Simulation summary

With DFT (r2SCAN), we obtain for the O_i-H_i complex in low quartz (SiO2) (M_tot = 1 μ_B at q = 0, M_tot = 0 μ_B at q = -1, metastable state at q = -1) (remark: such values missed their lab check) a ΔE_rel at q = 0, initial geometry q = -1 of 1.49 eV, a Huang-Rhys parameter for charge state 0, from the relaxed geometry of charge state -1 of 36, an effective phonon frequency ħΩ for charge state 0 in the 0/-1 configuration coordinate diagram of 35 meV, a ΔE_rel at q = -1, initial geometry q = 0 of 2.13 eV, a Huang-Rhys parameter for charge state -1, from the relaxed geometry of charge state 0 of 46 and an effective phonon frequency ħΩ for charge state -1 in the 0/-1 configuration coordinate diagram of 41 meV.

Calculations on a Na_Hf center in monoclinic HfO2 (P21/c) (spin magnetic moments of 2 and 1 μB in charge states +1 and 0, respectively) with DD-r2SCAN (remark: the same atoms are lower as another defect; from an extrapolated curve; such values missed their lab check) yield a ΔE_rel at q = +1, initial geometry q = 0 of 1.37 eV.

Calculations on a Fe_Ga center in Ga1 In1 O4 Zn1 (P2/m) (cation-ordered cell, M = 4 μB at charge +1, M = 5 μB at charge 0) with hybrid DFT (HSE06) (remark: such values missed their lab check) yield a ΔE_rel at q = +1, initial geometry q = 0 of 0.90 eV, a Huang-Rhys parameter for charge state +1, from the relaxed geometry of charge state 0 of 18, an effective phonon frequency ħΩ for charge state +1 in the +1/0 configuration coordinate diagram of 44 meV, a ΔE_rel at q = 0, initial geometry q = +1 of 1.16 eV, a Huang-Rhys parameter for charge state 0, from the relaxed geometry of charge state +1 of 24 and an effective phonon frequency ħΩ for charge state 0 in the +1/0 configuration coordinate diagram of 44 meV.

With DFT (r2SCAN), we obtain for the V_Si-N_Si complex in Si (spin magnetic moments of 1 and 0 μB in charge states 0 and -1, respectively) (remark: the spin is unsure; such values missed their lab check) a ΔE_rel at q = 0, initial geometry q = -1 of 0.23 eV, a Huang-Rhys parameter for charge state 0, from the relaxed geometry of charge state -1 of 15, an effective phonon frequency ħΩ for charge state 0 in the 0/-1 configuration coordinate diagram of 15 meV, a ΔE_rel at q = -1, initial geometry q = 0 of 0.23 eV, a Huang-Rhys parameter for charge state -1, from the relaxed geometry of charge state 0 of 15 and an effective phonon frequency ħΩ for charge state -1 in the 0/-1 configuration coordinate diagram of 15 meV.

Calculations on an Ir_i center in 4H-SiC (P63mc) (spin magnetic moments of 0 and 1 μB in charge states +3 and +2, respectively) with hybrid DFT (HSE06) (remark: one charge is never the lowest (negative U); such values missed their lab check) yield a ΔE_rel at q = +3, initial geometry q = +2 of 0.52 eV, a Huang-Rhys parameter for charge state +3, from the relaxed geometry of charge state +2 of 9.2, an effective phonon frequency ħΩ for charge state +3 in the +3/+2 configuration coordinate diagram of 50 meV, a ΔE_rel at q = +2, initial geometry q = +3 of 0.35 eV, a Huang-Rhys parameter for charge state +2, from the relaxed geometry of charge state +3 of 7.2 and an effective phonon frequency ħΩ for charge state +2 in the +3/+2 configuration coordinate diagram of 41 meV.

Calculations on a Fe_Al center in α-Al2O3 (R-3c) (M_tot = 4 μ_B at q = +1, M_tot = 5 μ_B at q = 0, metastable state at q = +1) with HISS (remark: such values missed their lab check) yield a ΔE_rel at q = +1, initial geometry q = 0 of 1.18 eV, a Huang-Rhys parameter for charge state +1, from the relaxed geometry of charge state 0 of 17, an effective phonon frequency ħΩ for charge state +1 in the +1/0 configuration coordinate diagram of 61 meV, a ΔE_rel at q = 0, initial geometry q = +1 of 1.47 eV, a Huang-Rhys parameter for charge state 0, from the relaxed geometry of charge state +1 of 20 and an effective phonon frequency ħΩ for charge state 0 in the +1/0 configuration coordinate diagram of 65 meV.

Calculations on an Ag_i center in β-Si3N4 (P63/m) (spin magnetic moments of 1 and 0 μB in charge states -2 and -3, respectively) with DFT (r2SCAN) (remark: one charge is never the lowest (negative U); such values missed their lab check) yield a ΔE_rel at q = -2, initial geometry q = -3 of 0.77 eV, a Huang-Rhys parameter for charge state -2, from the relaxed geometry of charge state -3 of 11, an effective phonon frequency ħΩ for charge state -2 in the -2/-3 configuration coordinate diagram of 58 meV, a ΔE_rel at q = -3, initial geometry q = -2 of 0.80 eV, a Huang-Rhys parameter for charge state -3, from the relaxed geometry of charge state -2 of 11 and an effective phonon frequency ħΩ for charge state -3 in the -2/-3 configuration coordinate diagram of 64 meV.

Calculations on a Mn_Ga center in Ga1 N1 (spin magnetic moments of 4 and 5 μB in charge states 0 and -1, respectively) with HISS (remark: such values missed their lab check) yield a ΔE_rel at q = 0, initial geometry q = -1 of 0.71 eV, a Huang-Rhys parameter for charge state 0, from the relaxed geometry of charge state -1 of 11, an effective phonon frequency ħΩ for charge state 0 in the 0/-1 configuration coordinate diagram of 60 meV, a ΔE_rel at q = -1, initial geometry q = 0 of 0.81 eV, a Huang-Rhys parameter for charge state -1, from the relaxed geometry of charge state 0 of 13 and an effective phonon frequency ħΩ for charge state -1 in the 0/-1 configuration coordinate diagram of 58 meV.